Calculated properties

Compound & Symmetry & Functional & Remark & Result & observed \\
\hline
TlScS2 & P63/mmc & r2SCAN+rVV10 & - & density 5.70 g/cm³; energy above competing phases -31 meV/atom; cohesive energy 4.77 eV/atom & - \\
ordered BeSn0.5Si0.5As2(211) & I-4, no. 82 & r2SCAN+rVV10 & may be polar & surface energy 1.14 J/m² & - \\
CsCl-type strontium monoxide & - & r2SCAN+rVV10 & - & bulk modulus 106 GPa & SrO (Fm-3m): bulk modulus = 91.2 GPa (adiabatic) \\
Ca5Pd2 & C2/c & r2SCAN meta-GGA & - & net magnetic moment 0.00 μB per atom & - \\
GaFe8 & R-3, no. 148 & r2SCAN meta-GGA & - & net magnetic moment 2.27 μB per atom & - \\
rhombohedral AlPd & - & r2SCAN+rVV10 & - & volume 14.2 Å³ per atom & - \\
tetragonal zinc diphosphide & - & a search for surface states (r2SCAN) & - & calculated reach of empty surface states into the gap 0.00 eV; calculated reach of filled surface states into the gap 0.00 eV; calculated part of the gap that surface states fill 0.00 eV & - \\
PbNbTe6 & C2/m & r2SCAN+rVV10 & - & barrier to sliding 5.28 meV/Å²; barrier to sliding, at the harder gap if there are two 5.28 meV/Å² & - \\
Pd6Sr2Ge(001) & C2/m, no. 12 & r2SCAN meta-GGA & - & surface energy 0.97 J/m² & - \\
pyrochlore gadolinium hafnate(110) & - & the study of adsorption in HSE06 (starting from r2SCAN's structures) & - & adsorption energy of H2O by HSE06 -0.93 eV & - \\
CaCrP2O8 & C2/m, no. 12 & PET-OMat corrected by r2SCAN+U, by classical dynamics & an upper limit & log10 of O's tracer diffusion coefficient (or its upper limit) at 1200 K with 2% of its sites empty, in dynamics under a potential corrected by DFT -7.56 cm²/s; log ionic conductivity of O (or its upper limit) at 1200 K with 2% of its sites empty -2.30 log₁₀ of S/cm & - \\
ordered Sr0.5Ca0.5NiZn & Pmc21, no. 26 & r2SCAN meta-GGA & - & density 5.36 g/cm³; energy above competing phases 89 meV/atom; cohesive energy 2.83 eV/atom; states at Fermi level 0.45 per eV per atom & - \\